Al₂O₃ on InGaZnO₄ (both amorphous), O atom (bonded to 1 Ga at 1.89 Å and 2 In at 2.06 to 2.12 Å; 4.4 Å from the defect's centre; 4.4 Å into the amorphous InGaZnO4 from the interface) at C on O's site with added H (charge +5; 2.7 Å into the amorphous InGaZnO4 from the interface) in a stack by r2SCAN ΔSCF on HSE06 geometries (remark: atoms' shifts narrowly missed their lab check; one small model of the interface; includes a wider rearrangement of the stack; atoms move off their sites) -> ΔE_B(O 1s) relative to the same atom in the defect-free system 0.84 eV
InGaZnO₄ (amorphous), metal with a share of the trapped electrons at interstitial H (charge -1; with two electrons trapped on metals) by LAK ΔSCF on r2SCAN geometries (remark: not checked against measurements; a learned potential made the glass; without the cell's charged background, about 0.2 eV higher per unit of positive charge; some sites may ionize in a larger cell; some sites aren't minima in HSE06; most sites include a lasting rearrangement of the glass; most sites are probably less stable than at charge +1) -> mean Zn 2p core-level binding-energy shift over 24 Zn sites (relative to the Zn mean in the defect-free film) -0.15 eV, lowest Zn 2p binding energy shift among 24 Zn sites with respect to the Zn average in the defect-free film -0.95 eV, Zn 2p chemical shift with respect to the average Zn 2p binding energy in the defect-free film, highest of 24 sites where that atom is zinc 0.35 eV, average Zn 2p binding energy shift of the 20 Zn atoms coordinated by 3 O, with respect to the Zn average in the defect-free film -0.19 eV
cubic lanthana (Ia3̄), Nᵢ defect, μ_i = μ_i(pure element) for every species by rev-vdW-DF2 with HSE06 band edges (remark: a lower state may be missing; not checked against measurements) -> formation energy ΔE_f with the Fermi level at the center of the bandgap 3.02 eV, favoured charge state with the Fermi energy at the middle of the band gap -1 e
fluorinated wurtzite ZnO(0001) with 5.6 F per nm² in bridging sites, etch step *ZnF + HF(g) → *ZnF-F + H (on 1 O), where F is shared with Zn and Zn (HF splitting its H-F bond), initial Zn coordination: O at 1.93, O at 1.93, O at 1.94, F at 2.07 Å, lateral cell area 1.08 nm² by transition-state theory on rev-vdW-DF2//r2SCAN+rVV10 (remark: not checked against measurements; a barrierless path may exist; the polar slab has an unscreened field) -> log10 of the reaction rate per free site in s⁻¹ from the gas phase at 1 Torr and 250 °C -0.5, log10 of the reaction rate per free site in s⁻¹ from the gas phase at 1 Torr and 600 °C 0.9, log₁₀[k(25 °C)/s⁻¹] for reaction from the adsorbed complex -7.7, log₁₀[k(250 °C)/s⁻¹] for reaction from the adsorbed complex 1.2, log₁₀[k(600 °C)/s⁻¹] for reaction from the adsorbed complex 6.0
gallium nitride, (O_N–Fe_Ga) defect complex, charge 0, spin 2, about Cs symmetry, nucleus: Ga with 4 N at 1.91 to 1.96 Å, 3.2 Å from the atom with the most spin, mean of 2 alike by PBEsol on HSE06 geometries (remark: the isotropic part lacks core polarization) -> gallium-69 contact hyperfine constant 12.2 MHz, b(⁶⁹Ga) (axial hf term, A∥ = a + 2b) 0.82 MHz
(0001) surface of β-Si₃N₄ covered with NH₂ (6.0 nm⁻²) and NH (6.0 nm⁻²), reaction N-SiH2Me* + NH3 → N-SiHMe(NH2)* + H2 (co-reactant's ligand exchange; following N-H* + SiH3Me → N-SiH2Me* + H2; the grafted Si is bonded to one NH of the surface), in-plane supercell area of 1.50 nm² by transition-state theory on HSE06-D3(BJ)//r2SCAN+rVV10 with a ωB97M-V cluster correction (remark: r2SCAN+rVV10 missed its lab check on barriers) -> log10 of the reaction rate per free site (s⁻¹) from the gas phase at 1 Torr and 100 °C -17.7, log10 of the reaction rate per free site (s⁻¹) from the gas phase at 1 Torr and 200 °C -13.6, log10 of the reaction rate per free site (s⁻¹) from the gas phase at 1 Torr and 300 °C -11.0, log10 of the reaction rate per free site (s⁻¹) from the gas phase at 1 Torr and 400 °C -9.1, log10(k_f/s⁻¹) at 100 °C starting from the adsorbed pre-reaction complex -10.6, log10(k_f/s⁻¹) at 200 °C starting from the adsorbed pre-reaction complex -5.9
fluorinated anatase TiO2(101), with 5.2 terminal F and 5.2 bridging F per nm², after replacing 2.6 O per nm² by 2 F each, removal of one surface atom as TiF4(g), 1.16 nm² cell by rev-vdW-DF2//r2SCAN+rVV10 (remark: not checked against measurements; a rebuilt layer, which a real surface needn't reach; an upper bound) -> removal energy at the easiest site found, with any ligands taken from the surface 1.08 eV
H-transfer step from adsorbed Rh(CH₂CHCHCH₂) to the Rh(100) surface, Rh(CH₂CHCHCH₂)* → Rh(CH₂CHCHCH)* + H* by harmonic transition-state theory on rev-vdW-DF2 (remark: this method missed its lab check on barriers) -> log10 of the forward rate constant in s⁻¹ at 200 °C 9.4, log10 of the forward rate constant in s⁻¹ at 300 °C 10.1, log10 of the forward rate constant in s⁻¹ at 400 °C 10.5, log10(k_rev/s⁻¹) at 300 °C, per site at unit coverages 8.0
HfO2 (Pca21), N on O's site next to N on O's site, charge +3, spin 1/2, on the O site with 3 Hf at a mean 2.10 Å and the O site with 4 Hf at a mean 2.18 Å, about C1 symmetry by hybrid DFT (HSE06) (remark: the electron may be partly the host's own) -> integrated spin density summed over all Hf sites 0.10 electrons, integrated spin density summed over all N sites 0.79 electrons, integrated spin density summed over all O sites 0.12 electrons
formation of Cl⁻ and neutral WCl₄(thf) by DEA to WCl₅(thf) in the gas phase, thf: tetrahydrofuran by B2GP-PLYP-D3(BJ)//ωB97X-D3(BJ) (remark: not checked against measurements) -> E_th (thermochemical, 0 K) -0.59 eV
F at the coincidence interface of Cu(111) with two sheets of graphene, most stable site, one solute atom per 0.66 nm², matched at 12:13 surface cells, rotated by 16.1°, graphene strained by -1.5% and -1.5% by r2SCAN+rVV10 (remark: an idealized interface, with no sites tried inside the graphene) -> nearest Cu neighbour distance from the F solute 1.99 Å, nearest C neighbour distance from the F solute 2.65 Å, Bader charge on the F solute atom -0.74 e, Voronoi cell volume of the F solute 12.4 Å^3
lone C atom on free-standing monolayer h-BN with a four-atom defect hole consisting of one B site and its three neighbouring sites by HSE06-D3(BJ) on r2SCAN+rVV10 geometries (remark: barely checked against measurements) -> energy required to remove the atom from its most stable site to the free-atom state 6.12 eV, change in adsorption energy from the pristine sheet to the deepest site, negative if more strongly bound -5.12 eV